First-principles data

gold tin iridium selenide (AuSnIrSe<sub>3</sub>) (Cmcm, #63) | r²SCAN | principal EFG component V<sub>zz</sub> at the Ir site: 13.6 ×10²¹ V/m² | (V<sub>xx</sub> − V<sub>yy</sub>)/V<sub>zz</sub> at the Ir site: 0.72 | absolute value of eQV_zz/h at the iridium nucleus: 268 MHz | Ir NQR frequency ν<sub>NQR</sub> (highest line): 145 MHz
Sr2Pd4PtSb3 (P-4m2) | r²SCAN | principal EFG component V<sub>zz</sub> at the Pt site: 3.10 ×10²¹ V/m² | (V<sub>xx</sub> − V<sub>yy</sub>)/V<sub>zz</sub> at the Pt site: 0.00
Li-Au-Tl compound Li<sub>5</sub>Au<sub>2</sub>Tl (I4/mmm, #139) | r²SCAN | principal EFG component V<sub>zz</sub> at the Au site: 7.26 ×10²¹ V/m² | (V<sub>xx</sub> − V<sub>yy</sub>)/V<sub>zz</sub> at the Au site: 0.00 | absolute value of eQV_zz/h at the gold nucleus: 96.0 MHz | Au NQR frequency ν<sub>NQR</sub> (highest line): 48.0 MHz
potassium plutonium iridium oxide (KPuIrO<sub>6</sub>) (Imma, #74) | r2SCAN+U | principal EFG component V<sub>zz</sub> at the Ir site: -10.1 ×10²¹ V/m² | (V<sub>xx</sub> − V<sub>yy</sub>)/V<sub>zz</sub> at the Ir site: 0.12
francium yttrium mercury selenide (FrYHgSe<sub>3</sub>) (Cmcm, #63) | r2SCAN+rVV10 | principal EFG component V<sub>zz</sub> at the Hg site: -18.7 ×10²¹ V/m² | (V<sub>xx</sub> − V<sub>yy</sub>)/V<sub>zz</sub> at the Hg site: 0.26
Ru-Pt-Ga compound Ru<sub>4</sub>PtGa<sub>5</sub> (P4/mmm, #123) | r²SCAN | principal EFG component V<sub>zz</sub> at the Pt site: -12.3 ×10²¹ V/m² | (V<sub>xx</sub> − V<sub>yy</sub>)/V<sub>zz</sub> at the Pt site: 0.00
La-Ag-Au compound LaAg<sub>3</sub>Au (I4mm, #107) | r²SCAN | principal EFG component V<sub>zz</sub> at the Au site: -27.4 ×10²¹ V/m² | (V<sub>xx</sub> − V<sub>yy</sub>)/V<sub>zz</sub> at the Au site: 0.00
Fe-Ni-Ir-Zn compound FeNiIrZn (I-4m2, #119) | r²SCAN | principal EFG component V<sub>zz</sub> at the Ir site: 7.88 ×10²¹ V/m² | (V<sub>xx</sub> − V<sub>yy</sub>)/V<sub>zz</sub> at the Ir site: 0.00 | absolute value of eQV_zz/h at the iridium nucleus: 156 MHz | Ir NQR frequency ν<sub>NQR</sub> (highest line): 77.8 MHz
PdPtAu2Sn6 (P21/c) | r²SCAN | principal EFG component V<sub>zz</sub> at the Au site: 14.6 ×10²¹ V/m² | (V<sub>xx</sub> − V<sub>yy</sub>)/V<sub>zz</sub> at the Au site: 0.40 | absolute value of eQV_zz/h at the gold nucleus: 193 MHz | Au NQR frequency ν<sub>NQR</sub> (highest line): 99.2 MHz
LaAu3Sc4O12 (Im-3) | r²SCAN | principal EFG component V<sub>zz</sub> at the Au site: 8.01 ×10²¹ V/m² | (V<sub>xx</sub> − V<sub>yy</sub>)/V<sub>zz</sub> at the Au site: 0.99 | absolute value of eQV_zz/h at the gold nucleus: 106 MHz | Au NQR frequency ν<sub>NQR</sub> (highest line): 61.0 MHz
Ca-Ir-Ga compound CaIrGa<sub>4</sub> (Cmcm, #63) | r²SCAN | principal EFG component V<sub>zz</sub> at the Ir site: 11.5 ×10²¹ V/m² | (V<sub>xx</sub> − V<sub>yy</sub>)/V<sub>zz</sub> at the Ir site: 0.78
lithium iridium boride (LiIrB) (Fddd, #70) | r²SCAN | principal EFG component V<sub>zz</sub> at the Ir site: 28.1 ×10²¹ V/m² | (V<sub>xx</sub> − V<sub>yy</sub>)/V<sub>zz</sub> at the Ir site: 0.07
La3Rh7Ir2 (R-3m) | r²SCAN | principal EFG component V<sub>zz</sub> at the Ir site: -7.51 ×10²¹ V/m² | (V<sub>xx</sub> − V<sub>yy</sub>)/V<sub>zz</sub> at the Ir site: 0.00 | absolute value of eQV_zz/h at the iridium nucleus: 148 MHz | Ir NQR frequency ν<sub>NQR</sub> (highest line): 74.0 MHz
rubidium copper iridium chloride (Rb<sub>2</sub>CuIrCl<sub>6</sub>) (P-3m1, #164) | r2SCAN+rVV10 | principal EFG component V<sub>zz</sub> at the Ir site: 1.79 ×10²¹ V/m² | (V<sub>xx</sub> − V<sub>yy</sub>)/V<sub>zz</sub> at the Ir site: 0.00 | absolute value of eQV_zz/h at the iridium nucleus: 35.3 MHz | Ir NQR frequency ν<sub>NQR</sub> (highest line): 17.6 MHz
lanthanum iridium silicide (La<sub>2</sub>IrSi<sub>3</sub>) (P6/mmm, #191) | r²SCAN | principal EFG component V<sub>zz</sub> at the Ir site: 43.8 ×10²¹ V/m² | (V<sub>xx</sub> − V<sub>yy</sub>)/V<sub>zz</sub> at the Ir site: 0.00 | absolute value of eQV_zz/h at the iridium nucleus: 864 MHz | Ir NQR frequency ν<sub>NQR</sub> (highest line): 432 MHz | principal EFG component V<sub>zz</sub> at the Si site: 1.86 ×10²¹ V/m²
lanthanum iridium bromide (La<sub>4</sub>Ir<sub>2</sub>Br) (R-3m, #166) | r2SCAN+rVV10 | principal EFG component V<sub>zz</sub> at the Ir site: -10.8 ×10²¹ V/m² | (V<sub>xx</sub> − V<sub>yy</sub>)/V<sub>zz</sub> at the Ir site: 0.00 | absolute value of eQV_zz/h at the iridium nucleus: 212 MHz | Ir NQR frequency ν<sub>NQR</sub> (highest line): 106 MHz
platinum gold antimonide (Pt<sub>12</sub>AuSb<sub>3</sub>) (P4/mmm, #123) | r²SCAN | principal EFG component V<sub>zz</sub> at the Au site: 6.33 ×10²¹ V/m² | (V<sub>xx</sub> − V<sub>yy</sub>)/V<sub>zz</sub> at the Au site: 0.00 | absolute value of eQV_zz/h at the gold nucleus: 83.7 MHz | Au NQR frequency ν<sub>NQR</sub> (highest line): 41.8 MHz
Mg-Pt-Au compound Mg<sub>2</sub>PtAu<sub>4</sub> (I4/mmm, #139) | r²SCAN | principal EFG component V<sub>zz</sub> at the Au site: -27.5 ×10²¹ V/m² | (V<sub>xx</sub> − V<sub>yy</sub>)/V<sub>zz</sub> at the Au site: 0.80 | absolute value of eQV_zz/h at the gold nucleus: 364 MHz | Au NQR frequency ν<sub>NQR</sub> (highest line): 201 MHz
Pt-Zn-Ga compound Pt<sub>3</sub>Zn<sub>3</sub>Ga (R-3m, #166) | r²SCAN | principal EFG component V<sub>zz</sub> at the Pt site: 12.6 ×10²¹ V/m² | (V<sub>xx</sub> − V<sub>yy</sub>)/V<sub>zz</sub> at the Pt site: 0.36
TlHgVO5 (C2/c) | r²SCAN | principal EFG component V<sub>zz</sub> at the Tl site: -32.0 ×10²¹ V/m² | principal EFG component V<sub>zz</sub> at the Hg site: 37.6 ×10²¹ V/m² | (V<sub>xx</sub> − V<sub>yy</sub>)/V<sub>zz</sub> at the Hg site: 0.98 | absolute value of eQV_zz/h at the mercury nucleus: 352 MHz | Hg NQR frequency ν<sub>NQR</sub> (highest line): 203 MHz
Sr-Zn-Al compound Sr<sub>8</sub>ZnAl<sub>2</sub> (C2/m, #12) | r²SCAN | principal EFG component V<sub>zz</sub> at the Zn site: -1.22 ×10²¹ V/m² | (V<sub>xx</sub> − V<sub>yy</sub>)/V<sub>zz</sub> at the Zn site: 0.32 | absolute value of eQV_zz/h at the zinc nucleus: 3.58 MHz | Zn NQR frequency ν<sub>NQR</sub> (highest line): 1.05 MHz | principal EFG component V<sub>zz</sub> at the Al site: -1.52 ×10²¹ V/m² | (V<sub>xx</sub> − V<sub>yy</sub>)/V<sub>zz</sub> at the Al site: 0.73
nickel iridium selenide (NiIrSe<sub>4</sub>) (P2/m, #10) | r2SCAN+rVV10 | principal EFG component V<sub>zz</sub> at the Ir site: 10.1 ×10²¹ V/m² | (V<sub>xx</sub> − V<sub>yy</sub>)/V<sub>zz</sub> at the Ir site: 0.75 | absolute value of eQV_zz/h at the iridium nucleus: 198 MHz | Ir NQR frequency ν<sub>NQR</sub> (highest line): 108 MHz
LaHfTiIr2 (I-4m2) | r²SCAN | principal EFG component V<sub>zz</sub> at the Hf site: 22.2 ×10²¹ V/m²
scandium zirconium gold nitride (Sc<sub>2</sub>ZrAuN) (P4/mmm, #123) | r²SCAN | principal EFG component V<sub>zz</sub> at the Au site: 1.35 ×10²¹ V/m² | (V<sub>xx</sub> − V<sub>yy</sub>)/V<sub>zz</sub> at the Au site: 0.00 | absolute value of eQV_zz/h at the gold nucleus: 17.9 MHz | Au NQR frequency ν<sub>NQR</sub> (highest line): 8.94 MHz
Y-Pt-Zn-Ga compound YPt<sub>2</sub>ZnGa (I-4m2, #119) | r²SCAN | principal EFG component V<sub>zz</sub> at the Pt site: -25.0 ×10²¹ V/m² | (V<sub>xx</sub> − V<sub>yy</sub>)/V<sub>zz</sub> at the Pt site: 0.12
Mo2CoB2 (P4/mbm) | r²SCAN | principal EFG component V<sub>zz</sub> at the Mo site: -3.33 ×10²¹ V/m² | (V<sub>xx</sub> − V<sub>yy</sub>)/V<sub>zz</sub> at the Mo site: 0.35 | absolute value of eQV_zz/h at the molybdenum nucleus: 1.77 MHz | Mo NQR frequency ν<sub>NQR</sub> (highest line): 0.519 MHz | principal EFG component V<sub>zz</sub> at the Co site: -3.73 ×10²¹ V/m² | (V<sub>xx</sub> − V<sub>yy</sub>)/V<sub>zz</sub> at the Co site: 0.70
Sc-Co-Ir compound Sc<sub>4</sub>CoIr<sub>2</sub> (R-3m, #166) | r²SCAN | principal EFG component V<sub>zz</sub> at the Co site: 0.32 ×10²¹ V/m² | (V<sub>xx</sub> − V<sub>yy</sub>)/V<sub>zz</sub> at the Co site: 0.25 | absolute value of eQV_zz/h at the cobalt nucleus: 3.27 MHz | Co NQR frequency ν<sub>NQR</sub> (highest line): 0.697 MHz | principal EFG component V<sub>zz</sub> at the Ir site: 0.75 ×10²¹ V/m² | (V<sub>xx</sub> − V<sub>yy</sub>)/V<sub>zz</sub> at the Ir site: 0.57
Mn-Ni-Pt compound Mn<sub>6</sub>NiPt (P4/mmm, #123) | r²SCAN | principal EFG component V<sub>zz</sub> at the Pt site: -0.40 ×10²¹ V/m² | (V<sub>xx</sub> − V<sub>yy</sub>)/V<sub>zz</sub> at the Pt site: 0.00
ScAu (Cmcm) | r²SCAN | principal EFG component V<sub>zz</sub> at the Au site: 26.3 ×10²¹ V/m² | (V<sub>xx</sub> − V<sub>yy</sub>)/V<sub>zz</sub> at the Au site: 0.08
La-Pt-In compound La<sub>4</sub>PtIn (F-43m, #216) | r²SCAN | principal EFG component V<sub>zz</sub> at the Pt site: 32.9 ×10²¹ V/m² | (V<sub>xx</sub> − V<sub>yy</sub>)/V<sub>zz</sub> at the Pt site: 0.00
Ni-Cu-Au compound NiCu<sub>2</sub>Au (I-4m2, #119) | r²SCAN | principal EFG component V<sub>zz</sub> at the Au site: -4.08 ×10²¹ V/m² | (V<sub>xx</sub> − V<sub>yy</sub>)/V<sub>zz</sub> at the Au site: 0.00
strontium platinum silicide (SrPtSi<sub>3</sub>) (I4mm, #107) | r²SCAN | principal EFG component V<sub>zz</sub> at the Pt site: -7.67 ×10²¹ V/m² | (V<sub>xx</sub> − V<sub>yy</sub>)/V<sub>zz</sub> at the Pt site: 0.00